First-principles data

Within r²SCAN, cubic intermetallic Ru₃Pt₅Al₈ in Pm3̄m, No. 221 (remark: doubtful: two programs disagree under PBEsol) is found to have a refractive index at 589 nm of 2.571 and a refractive index at 193 nm of 2.457.

trigonal MoSiGe in P3₂12, No. 153 was studied in rSCAN (remark: doubtful), where its refractive index at 589 nm equals 4.845 and its extinction coefficient at 589 nm equals 2.647.

Within r²SCAN, tetragonal intermetallic WAu₄ in I4/m, No. 87 (remark: doubtful: two programs disagree under PBEsol) is found to have a refractive index at 589 nm of 3.655, a refractive index at 193 nm of 1.288 and an extinction coefficient at 193 nm of 2.099.

orthorhombic Ag₂HgSiSe₂Te₂ in Aem2, No. 39 was studied in r²SCAN (remark: doubtful: two programs disagree under PBEsol), where its refractive index at 589 nm equals 3.342.

tetragonal intermetallic HfNi₄Ga₃ in P4/mmm, No. 123 was studied in GGA-PBEsol (remark: doubtful), where its refractive index at 589 nm equals 3.272 and its extinction coefficient at 589 nm equals 2.656.

Within MGGAC, the neutral Ar interstitial (Arᵢ) in trigonal LiRhSe₂ (lithium rhodium selenide) in P3̄m1, No. 164 (supercell of 36 atoms) (remark: doubtful) is found to have a refractive index at 589 nm of 3.773 and an extinction coefficient at 193 nm of 1.145.

Pt2BiSbAs2 in P21 was studied in MN15-L (remark: doubtful), where its refractive index at 589 nm equals 4.859.

tetragonal intermetallic InAg₆Al in P4/mmm, No. 123 was studied in TPSS (remark: doubtful), where its refractive index at 589 nm equals 1.083.

Within r²SCAN, tetragonal intermetallic InAg₆Ga in P4/mmm, No. 123 (remark: doubtful) is found to have a refractive index at 589 nm of 0.615 and an extinction coefficient at 193 nm of 1.442.

Within GGA-PBEsol, cubic intermetallic ScPtCuSn in F4̄3m, No. 216 (remark: doubtful) is found to have a refractive index at 589 nm of 2.406.

tetragonal ZnPbSe₂ (zinc lead selenide) in P4/mmm, No. 123 was studied in rSCAN (remark: doubtful), where its refractive index at 589 nm equals 4.778.